DFT results

Al4PdIrY2 (space group Amm2) was studied in r2SCAN, where its Y 4d PDOS at EF (states/eV/Y atom) equals 0.91, its Ir 5d PDOS at EF (states/eV/Ir atom) equals 0.38, its Pd 4d PDOS at EF (states/eV/Pd atom) equals 0.16 and its Al 3p PDOS at EF (states/eV/Al atom) equals 0.43.
SnZn2Rh4Fe (space group P4/mmm) was studied in r2SCAN, where its Fe 3d PDOS at EF (states/eV/Fe atom) equals 0.31, its Rh 4d PDOS at EF (states/eV/Rh atom) equals 0.19, its Zn 3d PDOS at EF (states/eV/Zn atom) equals 0.007, its Sn 5s PDOS at EF (states/eV/Sn atom) equals 0.025 and its Sn 5p PDOS at EF (states/eV/Sn atom) equals 0.11.
Within r2SCAN, AuK2 (space group I4/mcm) is found to have an Au 5d PDOS at EF (states/eV/Au atom) of 0.011.
Ag3F (space group Pmm2) was studied in r2SCAN, where its Ag 4d PDOS at EF (states/eV/Ag atom) equals 0.037 and its F 2p PDOS at EF (states/eV/F atom) equals 0.051.
Sn2GaCoTe (space group P4/mmm) was studied in r2SCAN, where its Co 3d PDOS at EF (states/eV/Co atom) equals 0.22, its Ga 4s PDOS at EF (states/eV/Ga atom) equals 0.009, its Ga 4p PDOS at EF (states/eV/Ga atom) equals 0.092, its Sn 5s PDOS at EF (states/eV/Sn atom) equals 0.022, its Sn 5p PDOS at EF (states/eV/Sn atom) equals 0.068 and its Te 5s PDOS at EF (states/eV/Te atom) equals 0.00.
Within r2SCAN, Ti4Ta4Nb3 (space group C2/m) is found to have a Ti 3d PDOS at EF (states/eV/Ti atom) of 1.20, a Ta 5d PDOS at EF (states/eV/Ta atom) of 0.85 and a Nb 4d PDOS at EF (states/eV/Nb atom) of 1.09.
Within r2SCAN, Al6InAg2Ca3 (space group R-3m) is found to have a Ca 3d PDOS at EF (states/eV/Ca atom) of 0.42, an Ag 4d PDOS at EF (states/eV/Ag atom) of 0.046, an In 5s PDOS at EF (states/eV/In atom) of 0.065, an In 5p PDOS at EF (states/eV/In atom) of 0.25 and an Al 3p PDOS at EF (states/eV/Al atom) of 0.35.
Ni3As (space group Cmcm) was studied in r2SCAN, where its Ni 3d PDOS at EF (states/eV/Ni atom) equals 0.75, its As 4s PDOS at EF (states/eV/As atom) equals 0.054 and its As 4p PDOS at EF (states/eV/As atom) equals 0.33.
Zn2Ag10La (space group Fmmm) was studied in r2SCAN, where its La 5d PDOS at EF (states/eV/La atom) equals 1.14, its La 4f PDOS at EF (states/eV/La atom) equals 0.13, its Ag 4d PDOS at EF (states/eV/Ag atom) equals 0.044 and its Zn 3d PDOS at EF (states/eV/Zn atom) equals 0.008.
Within r2SCAN, AlV6P (space group Pm-3) is found to have a V 3d PDOS at EF (states/eV/V atom) of 1.28, an Al 3p PDOS at EF (states/eV/Al atom) of 0.37 and a P 3p PDOS at EF (states/eV/P atom) of 0.090.
Within r2SCAN, Sr6Ba5 (space group Immm) is found to have a Ba 5d PDOS at EF (states/eV/Ba atom) of 0.77 and a Sr 4d PDOS at EF (states/eV/Sr atom) of 0.59.
W2Ir9Pt (space group P4/mmm) was studied in r2SCAN, where its W 5d PDOS at EF (states/eV/W atom) equals 0.30, its Ir 5d PDOS at EF (states/eV/Ir atom) equals 0.55 and its Pt 5d PDOS at EF (states/eV/Pt atom) equals 0.69.